DFT results

[HSE06 hybrid DFT] monoclinic Cd₂Zn₂Ca₄AsP₃ in No. 6: mixing enthalpy with respect to P2/m Ca₂ZnCdP₂ and P2/m Ca₂ZnCdAs₂ = 0.483 meV/atom